Calculated properties

Task: estimate the DFT-PBEsol result for tetragonal (P42/nmc) Hf0.5Zr0.5O2 with Gd on 12.5% of the cation sites and compensating vacancies on 3.12% of the O sites (clamped to the polar phase's (111) plane at +2% biaxial strain, in its own lowest orientation, one quasi-random Hf14Zr14Gd4O62 cell) (remark: not checked against measurements; the tetragonal cell is distorted, and is tetragonal only on average).
Answer: average high-frequency dielectric constant ε∞ 5.19

Q: What does r2SCAN+rVV10 give for nitrogen-doped t-ZrO2 (P42/nmc), anion-site dopant fraction 3.12%, compensating oxygen-vacancy fraction 1.56% of O sites (Zr32O61N2 cell, energetically most favorable orientation of this phase when held to the polar phase's (111) plane at -2% equibiaxial strain) (remark: not checked against measurements)?
A: The average high-frequency dielectric constant ε∞ is 5.20.

Task: estimate the DFT (LDA) result for Hf0.5Zr0.5O2:Yb (12.5 cat%) in the monoclinic P21/c phase with compensating V_O on 3.12% of sites (zero stress, one Hf14Zr14Yb4O62 special quasirandom structure (SQS)) (remark: not checked against measurements).
Answer: average high-frequency dielectric constant ε∞ 4.95

Task: estimate the DFT (LDA) result for t-ZrO2:Ni (P42/nmc) with 6.25% Ni on the cation sublattice and 3.12% charge-compensating V_O on the O sublattice (zero stress, one Zr30Ni2O62 special quasirandom structure (SQS)) (remark: not checked against measurements).
Answer: average high-frequency dielectric constant ε∞ 5.66

Q: What does DFT-HSE06 give for polar Pca2₁ Hf0.5Zr0.5O2 with cation-site fractions of 6.25% Al and 6.25% Ta (zero stress, one Hf14Zr14Al2Ta2O64 special quasirandom structure (SQS)) (remark: not checked against measurements)?
A: The average high-frequency dielectric constant ε∞ is 4.52.

Q: What does DFT (LDA) give for tetragonal (P42/nmc) Hf0.5Zr0.5O2 with Sc on 6.25% of the cation sites and compensating vacancies on 1.56% of the O sites (clamped to the polar phase's (111) plane at +1% biaxial strain, in its own lowest orientation, one quasi-random Hf15Zr15Sc2O63 cell) (remark: not checked against measurements)?
A: The average high-frequency dielectric constant ε∞ is 5.34.

Task: estimate the DFT-r2SCAN result for tetragonal (P42/nmc) ZrO2 with Al on 12.5% of the cation sites, Ge on 6.25% of the cation sites and compensating vacancies on 3.12% of the O sites (stress-free, one quasi-random Zr26Al4Ge2O62 cell) (remark: not checked against measurements; the tetragonal cell is distorted, and is tetragonal only on average).
Answer: average high-frequency dielectric constant ε∞ 4.71

Q: What does DFT-PBEsol give for polar orthorhombic (Pca21) Hf0.5Zr0.5O2 with Gd on 3.12% of the cation sites and F on 1.56% of the anion sites (stress-free, one quasi-random Zr16Hf15GdO63F cell) (remark: not checked against measurements)?
A: The average high-frequency dielectric constant ε∞ is 5.28.

Task: estimate the r2SCAN+rVV10 result for Gd- and F-doped o-HfO2 (Pca2₁), Gd on 3.12% of cation sites and F on 1.56% of anion sites (zero stress, one Hf31GdO63F special quasirandom structure (SQS)) (remark: not checked against measurements).
Answer: average high-frequency dielectric constant ε∞ 4.69

Q: What does r2SCAN+rVV10 give for La- and Cl-doped o-ZrO2 (Pca2₁), La on 3.12% of cation sites and Cl on 1.56% of anion sites (zero stress, one Zr31LaO63Cl special quasirandom structure (SQS)) (remark: not checked against measurements)?
A: The average high-frequency dielectric constant ε∞ is 5.07.

Q: What does DFT-HSE06 give for tetragonal (P42/nmc) ZrO2 with Y on 18.8% of the cation sites and compensating vacancies on 4.69% of the O sites (stress-free, one quasi-random Zr26Y6O61 cell) (remark: the tetragonal cell is distorted, and is tetragonal only on average; nearer to cubic than to tetragonal)?
A: The average high-frequency dielectric constant ε∞ is 4.50.

Q: What does DFT-HSE06 give for monoclinic (P21/c) ZrO2 with Ga on 12.5% of the cation sites and Ta on 12.5% of the cation sites (stress-free, one quasi-random Zr24Ga4Ta4O64 cell) (remark: not checked against measurements)?
A: The average high-frequency dielectric constant ε∞ is 4.53.

Task: estimate the DFT-r2SCAN result for tetragonal (P42/nmc) HfO2 (clamped to the polar phase's (011) plane at +2% biaxial strain, in its own lowest orientation) (remark: not checked against measurements; the tetragonal cell is distorted, and is tetragonal only on average).
Answer: average high-frequency dielectric constant ε∞ 4.66

Task: estimate the DFT-PBEsol result for Gd,Ge-codoped m-Hf0.5Zr0.5O2 (P21/c), 12.5% Gd and 6.25% Ge per cation site, compensating V_O on 3.12% of O sites (zero stress, one Hf13Zr13Gd4Ge2O62 special quasirandom structure (SQS)) (remark: not checked against measurements; the cell is held, and may deform if free).
Answer: average high-frequency dielectric constant ε∞ 4.96

Task: estimate the DFT-HSE06 result for tetragonal (P42/nmc) Hf0.5Zr0.5O2 with Si on 3.12% of the cation sites (stress-free, one quasi-random Zr16Hf15SiO64 cell) (remark: not checked against measurements; the tetragonal cell is distorted, and is tetragonal only on average).
Answer: average high-frequency dielectric constant ε∞ 4.51

Task: estimate the DFT-r2SCAN result for tetragonal (P42/nmc) ZrO2 with Si on 3.12% of the cation sites and uncompensated vacancies on 3.12% of the O sites (stress-free, one quasi-random Zr31SiO62 cell) (remark: not checked against measurements).
Answer: average high-frequency dielectric constant ε∞ 5.43

Task: estimate the DFT (LDA) result for t-Hf0.5Zr0.5O2:La (P42/nmc) with 6.25% La on the cation sublattice and 1.56% charge-compensating V_O on the O sublattice (coherent with the (001) plane of the polar phase at -3% biaxial strain, in its own most stable orientation, one SQS supercell (Hf15Zr15La2O63)) (remark: not checked against measurements; the tetragonal cell is distorted, and is tetragonal only on average).
Answer: average high-frequency dielectric constant ε∞ 5.33

Q: What does r2SCAN+rVV10 give for P21/c ZrO2 with 37.5% of the cations replaced by Sn (zero stress, one Zr20Sn12O64 special quasirandom structure (SQS)) (remark: not checked against measurements; the monoclinic phase is strongly distorted)?
A: The average high-frequency dielectric constant ε∞ is 4.64.

Q: What does DFT-PBEsol give for tetragonal (P42/nmc) Hf0.5Zr0.5O2 with Al on 6.25% of the cation sites, compensating vacancies on 1.56% of the O sites and uncompensated vacancies on 1.56% of the O sites (stress-free, one quasi-random Hf15Zr15Al2O62 cell) (remark: not checked against measurements; the cell is held, and may deform if free; the atoms moved further after the cell was relaxed, which leaves some stress)?
A: The average high-frequency dielectric constant ε∞ is 5.48.

Task: estimate the DFT (LDA) result for P21/c ZrO2 with 37.5% of the cations replaced by Ti (zero stress, one Zr20Ti12O64 special quasirandom structure (SQS)) (remark: not checked against measurements).
Answer: average high-frequency dielectric constant ε∞ 6.08

Q: What does DFT (LDA) give for monoclinic (P21/c) ZrO2 with Gd on 12.5% of the cation sites and compensating vacancies on 3.12% of the O sites (stress-free, one quasi-random Zr28Gd4O62 cell) (remark: not checked against measurements)?
A: The average high-frequency dielectric constant ε∞ is 5.14.

Task: estimate the DFT-PBEsol result for tetragonal (P42/nmc) ZrO2 with Gd on 6.25% of the cation sites and Ta on 6.25% of the cation sites (stress-free, one quasi-random Zr28Gd2Ta2O64 cell) (remark: not checked against measurements).
Answer: average high-frequency dielectric constant ε∞ 5.55

Q: What does DFT (LDA) give for t-ZrO2:Gd (P42/nmc) with 12.5% Gd on the cation sublattice and 3.12% charge-compensating V_O on the O sublattice (coherent with the (111) plane of the polar phase at +2% biaxial strain, in its own most stable orientation, one SQS supercell (Zr28Gd4O62)) (remark: not checked against measurements; the tetragonal cell is distorted, and is tetragonal only on average)?
A: The average high-frequency dielectric constant ε∞ is 5.37.

Q: What does r2SCAN+rVV10 give for t-HfO2:Gd (P42/nmc) with 6.25% Gd on the cation sublattice and 1.56% charge-compensating V_O on the O sublattice (coherent with the (001) plane of the polar phase at +2% biaxial strain, in its own most stable orientation, one SQS supercell (Hf30Gd2O63)) (remark: not checked against measurements; the tetragonal cell is distorted, and is tetragonal only on average)?
A: The average high-frequency dielectric constant ε∞ is 4.56.